First-principles data

Calculations on the first intermediate in the aqueous cleavage of the Zr-O bond of Zr(OH)3-OZr(OH)3 (a cluster model of ZrO2) by acetic acid (3 further explicit waters, etchant at 1 mol/L, a path on which the metal first binds the new group; at this point: with the bond whole and a new group other than water on the metal) with ωB97M-V/SMD//B3LYP-D4 yield a Wiberg bond index of the Zr–O bond to the leaving group of 0.45, a q_IAO(central Zr) of 1.74 e and a charge of the departing O atom in the intrinsic atomic orbital basis of -0.82 e.
Calculations on the first transition state in the aqueous cleavage of the Zr-O bond of Zr(OSiH3)2(OH)-OSiH3 (a cluster model of a silicate of Zr) by HF2⁻ (3 further explicit waters, etchant at 1 mol/L, a path on which the metal first binds the new group; at this point: Zr-F forms and Zr-O breaks) with ωB97M-V/SMD//B3LYP-D4 yield a Wiberg bond index of the Zr–O bond to the leaving group of 0.82, a q_IAO(central Zr) of 1.75 e, a charge of the departing O atom in the intrinsic atomic orbital basis of -0.93 e and a Zr-F WBO (bond being formed) of 0.17.